Simulation summary

The reaction O-H* + Ru(tmm)(CO)3 → O-Ru(CO)3(tmm·H)* (Ru(tmm)(CO)3 = tricarbonyl(trimethylenemethane)ruthenium) at a full inhibitor layer of HCOOH (bound by HCOOH + OH* → CHO2* + H2O; 1.4 per nm²), less one molecule per cell, on model SiOCH: methylated a-SiO2, 2.8 Si-CH3 nm⁻², 1.4 OH nm⁻² (1.45 nm² surface unit cell) was studied in r2SCAN+rVV10 (remark: one patch of a glass that a learned potential made; the slab may have a lower form), where its Bader charge on the reacting O atom in the transition state equals -1.44 e, its Bader charge on the reacting H atom in the transition state equals 0.51 e, its Bader charge on the reacting Ru atom in the transition state equals 0.99 e and its Bader charge on the reacting C atom in the transition state equals -0.18 e.